removal of NH3 from gaseous Mo(CO)3(NH3) to leave Mo(CO)3 | r2SCAN-D4//ωB97X-D3(BJ) (remark: not checked against measurements) | bond dissociation energy at 0 K 1.29 eV
the gas-phase dissociation MnOF2 → MnOF + F | B2GP-PLYP-D3(BJ)//ωB97X-D3(BJ) (remark: not checked against measurements; spin-contaminated) | bond dissociation energy at 0 K 3.42 eV
fragmentation of MnCl into manganese and chlorine atoms in the vapor phase | CCSD(T)//ωB97X-D3(BJ) (remark: not checked against measurements) | bond dissociation energy at 0 K 3.46 eV
Cl atom loss from gaseous GaHCl to form GaH | CCSD(T)//ωB97X-D3(BJ) (remark: not checked against measurements) | bond dissociation energy at 0 K 2.84 eV
gas-phase dissociation SiMeCl → SiCl + CH3 | PBE0-D3(BJ)//ωB97X-D3(BJ) (remark: not checked against measurements) | bond dissociation energy at 0 K 3.04 eV
removal of CO from gaseous Co(CO)(NO) to leave Co(NO) | PBE0-D3(BJ)//ωB97X-D3(BJ) (remark: not checked against measurements; a ground state's spin is unsure; lacks the spin-orbit correction) | bond dissociation energy at 0 K 1.96 eV
gas-phase dissociation GaBr3(SMe2) → GaBr2(SMe2) + Br | PBE0-D3(BJ)//ωB97X-D3(BJ) (remark: not checked against measurements) | bond dissociation energy at 0 K 3.73 eV
Cl atom loss from gaseous CaCl2 to form CaCl | PBE0-D3(BJ)//ωB97X-D3(BJ) (remark: not checked against measurements) | bond dissociation energy at 0 K 4.85 eV
removal of CO from gaseous BH(CO) to leave BH | PBE0-D3(BJ)//ωB97X-D3(BJ) (remark: not checked against measurements) | bond dissociation energy at 0 K 2.60 eV
the gas-phase dissociation SnCl2(OH)2 → SnCl(OH)2 + Cl | CCSD(T)//ωB97X-D3(BJ) (remark: not checked against measurements) | bond dissociation energy at 0 K 3.71 eV
gas-phase dissociation BMe(NH3) → B(NH3) + CH3 | CCSD(T)//ωB97X-D3(BJ) (remark: not checked against measurements) | bond dissociation energy at 0 K 3.68 eV
Br atom loss from gaseous SF2Br to form SF2 | CCSD(T)//ωB97X-D3(BJ) (remark: not checked against measurements) | bond dissociation energy at 0 K 0.41 eV
H atom loss from gaseous N2H to form N2, parent molecule: diazenyl radical | r2SCAN-D4//ωB97X-D3(BJ) (remark: not checked against measurements; the neutral has a lower form) | bond dissociation energy at 0 K -0.04 eV
gas-phase dissociation SiH(NEt2) → Si(NEt2) + H | B2GP-PLYP-D3(BJ)//ωB97X-D3(BJ) (remark: not checked against measurements) | bond dissociation energy at 0 K 3.13 eV
removal of NO from gaseous Fe(CO)(NO) to leave Fe(CO) | B2GP-PLYP-D3(BJ)//ωB97X-D3(BJ) (remark: not checked against measurements; the double hybrid and the other functionals disagree; a ground state's spin is unsure) | bond dissociation energy at 0 K 1.51 eV
gas-phase dissociation SiMe2(NEtMe) → SiMe(NEtMe) + CH3 | B2GP-PLYP-D3(BJ)//ωB97X-D3(BJ) (remark: not checked against measurements) | bond dissociation energy at 0 K 2.02 eV